Task: estimate the r2SCAN+rVV10 result for the reaction Hf-O + H2O → Hf-OH + H-O of one molecule with one Hf-O bond in HfSiO4 in non-crystalline form (transition structure for attack on a 2.1 Å bond picked for a low-energy TS, target Hf 5-fold coordinated by O, leaving O 3-fold by Hf at 97° and 108° to the bond) (remark: a learned potential made the glass; the attacked bond doesn't fully break).
Answer: imaginary frequency ωi of the unstable mode in an otherwise rigid glass 416 1/cm, leaving-group distance d(Hf–O_lg) at the attacked Hf 2.62 Å, Hf–O distance (attacked atom to the molecule's O) 2.05 Å, separation of the migrating hydrogen from the molecule-derived oxygen 1.23 Å and leaving O–transferred H separation 1.17 Å

Task: estimate the r²SCAN result for an O atom (bonded to 2 In and 1 Ga; 2.35 Å from the defect) at an O vacancy holding two H (charge +2; as one H on metal and a hydroxyl; the missing O was bonded to 1 In, 1 Ga and 2 Zn; nearest metals In at 1.8 Å, Zn at 2.0 Å, Zn at 2.2 Å, Ga at 2.4 Å and Zn at 3.6 Å) in amorphous indium gallium zinc oxide with an atomic ratio of In:Ga:Zn = 2:1:1 (remark: not checked against measurements; a learned potential made the glass; without the cell's charged background, about 0.2 eV higher per unit of positive charge; with the core hole its sign may differ).
Answer: initial-state contribution to the O 1s binding energy shift from the average over O atoms in the defect-free film -0.35 eV and defect-induced initial-state shift in the O 1s binding energy of the same atom 0.14 eV

Task: estimate the r2SCAN+rVV10 result for MgCp2 adsorbed on TiN(111), with a full layer of O in the places of the next N (intact molecule, surface coverage 1.08 nm^-2) (remark: an idealized termination).
Answer: net Bader charge of the adsorbate 0.07 e and adsorbate-induced work-function shift, Δφ -0.32 eV

Task: estimate the ωB97X-D3(BJ) result for gaseous Mo(O2CH)⁺ (quintet, cation of: (formato)molybdenum).
Answer: energy of zero-point vibrations 0.650 eV, lowest harmonic frequency 302 1/cm and highest ν_harm 3174 1/cm

Task: estimate the r2SCAN+rVV10 result for the etch step (*O)3GeF + H2O(g) → (*O)2GeF(OH) + *OH (H2O breaking the Ge-O back bond; Ge in place of the reacting Si atom) on α-cristobalite SiO2(101) with 4.9 single silanols per nm² (1.63 nm² cell) (remark: this method missed its lab check on barriers; a higher saddle may lie on the way).
Answer: activation energy from the adsorbed state 1.31 eV, energy of the transition state with respect to the infinitely separated reactants 0.59 eV and back-reaction barrier 0.69 eV

Task: estimate the transition-state theory on HSE06-D3(BJ)//r2SCAN+rVV10 result for the reaction O-H* + Si3H8 → O-SiH2(SiH3)* + SiH4 on amorphous Si2N2O with 1.7 NH2, 3.4 OH and 3.4 NH per nm² (1.18 nm² cell, gas at 10 Pa) (remark: r2SCAN+rVV10 missed its lab check on sticking probabilities; its edge-sharing tetrahedra may be unusually reactive; one patch of a glass that a learned potential made; the slab has a lower form; with estimated vibrations).
Answer: log10(k/s⁻¹) from the adsorbed state at 250 °C -2.8

Q: What does LAK on r2SCAN geometries give for a Zn atom (bonded to 4 O; 3.94 Å from the defect) at an O vacancy (charge +2; the missing O was bonded to 3 In and 1 Zn; nearest metals Zn at 2.1 Å, In at 2.2 Å, In at 2.5 Å, In at 2.7 Å and Zn at 3.4 Å) in a-In-Zn-O (cation ratio In:Zn = 1:1) (remark: such values missed their lab check; a learned potential made the glass)?
A: The C_Q(⁶⁷Zn) is -7.5 MHz.

Q: What does RPBE//rev-vdW-DF2 give for dissociation of adsorbed H2 into 2 adsorbed H atoms on Ir(111) at a F precoverage of 7.8 nm⁻² (1.03 nm² surface supercell) (remark: not checked against measurements; an adsorbed state may be short-lived)?
A: The reaction energy with each species adsorbed separately is -0.13 eV.